Computed values

| Compound | System | Theory | Remark | Result |
|---|---|---|---|---|
| reaction 3 Mo(PF3)6(g) + 1/2 Si2H6(g) → Mo3Si(s) + 18 PF3(g) + 3/2 H2(g) | - | RPBE//rev-vdW-DF2 | this method missed its lab check, putting depositions too far uphill | ΔE_elec of reaction 4.23 eV; ΔG at 200 °C with each gas at 1 bar -9.44 eV; ΔG at 300 °C with each gas at 1 bar -12.00 eV; ΔG at 400 °C with each gas at 1 bar -14.52 eV |
| the gas-phase dissociation GaCl2(AsH3) → GaCl(AsH3) + Cl | - | ωB97M-V//ωB97X-D3(BJ) | not checked against measurements | BDE(0 K) 2.19 eV |
| *SiH3SiHSiH3 → *SiH3SiH + *SiH3 on the Si-terminated (10-12) facet of NbSi2 | - | harmonic transition-state theory on RPBE//rev-vdW-DF2 | - | base-10 logarithm of the forward reaction rate constant in s⁻¹ at 200 °C 10.1; base-10 logarithm of the forward reaction rate constant in s⁻¹ at 300 °C 10.6; base-10 logarithm of the forward reaction rate constant in s⁻¹ at 400 °C 11.0; lg(k_rev/s⁻¹) at 300 °C, site-normalised, unit coverages 8.7 |
| single Li atom on Se-deficient freestanding monolayer 1H-WSe2, two neighbouring Se atoms removed from the top surface | - | HSE06+rVV10 on r2SCAN+rVV10 geometries | not checked against measurements | ΔE‡ for downward passage through the sheet, relative to the landing site on the upper face 4.04 eV; through-layer migration barrier for an atom landing on the lower face, relative to its landing site 3.61 eV |
| Ge(100)-(2×1):H, one H per surface dimer atom | reaction Ge-H* + AlMe2(OiPr) → Ge-AlMe(OiPr)* + CH4 (ligand exchange on a hydrogen-ended surface), 1.28 nm² simulation cell | transition-state theory on ωB97M-V//r2SCAN+rVV10 | not checked against measurements | log10 of the surface reaction rate constant in s⁻¹, starting from the adsorbed state, at 100 °C -4.8; log10 of the surface reaction rate constant in s⁻¹, starting from the adsorbed state, at 200 °C -1.1; log10 of the surface reaction rate constant in s⁻¹, starting from the adsorbed state, at 300 °C 1.4; log10 of the surface reaction rate constant in s⁻¹, starting from the adsorbed state, at 400 °C 3.1 |
| the gas-phase dissociative electron attachment e⁻ + SnCl2I2 → SnCl2I + I⁻ | - | B2GP-PLYP-D3(BJ)//ωB97X-D3(BJ) | not checked against measurements | thermodynamic threshold (T = 0 K) -0.53 eV |
| the gas-phase oxidative addition PtCl2(CO)2 + HCl → PtHCl3(CO)2 | - | r2SCAN-D4//ωB97X-D3(BJ) | the same calculation in ωB97M-V missed its lab check on transition metals' reaction enthalpies | heat of reaction ΔH at 298 K 115.2 kJ/mol |
| gas-phase reaction CoCp(CO)(py) → CoCp(CO) + pyridine | py: pyridine | ωB97M-V//PBE0-D3(BJ) | this method missed its lab check; a ground state's spin is unsure | DH_298 (bond dissociation enthalpy) 61.7 kJ/mol; ΔG (298 K, 1 bar) 18 kJ/mol; ΔG (500 K, 1 bar) -15 kJ/mol; ΔG (700 K, 1 bar) -47 kJ/mol |
| O2_i molecule in a-In-Ga-Zn-O at an In:Ga:Zn atomic ratio of 4:2:3 | EF at the conduction band minimum, O2 gas reservoir, average for sites adjoining voids | r²SCAN | a learned potential made the glass; not checked against measurements, and a related check on crystals missed; without dispersion | formation energy of the defect in the -1 charge state 0.34 eV; formation energy of the defect in the -2 charge state 0.20 eV; formation energy of the defect in the 0 charge state 0.85 eV |
| HCOOH/amorphous SiO2 adsorption system, dried surface with strained, exposed silicon and 1.4 free OH per nm² | molecular adsorbate, areal density 0.69 nm⁻² | RPBE-D3//r2SCAN+rVV10 | the same calculation in r2SCAN+rVV10 missed its lab check; one small patch, and a learned potential made the glass; the surface is metastable, as it has a lower form; at best metastable, as a reacted form is lower in r2SCAN+rVV10 | Ead (negative values indicate attraction to the surface) -0.70 eV |
| macedonite (TiPbO3) | ruthenium on the titanium site | r2SCAN with HSE06 band edges | - | lower limit of the stable charge states -2 e |
| pristine Co(0001) | ordered monolayer of the thiol C4H10S (R-SH → RS* + ½ H2, R = butyl), Γ = 5.44 molecules nm⁻², 2/cell | BEEF-vdW on rev-vdW-DF2 geometries | this kind of calculation missed its lab check; such changes were mostly too negative | work function change upon coating -1.46 eV |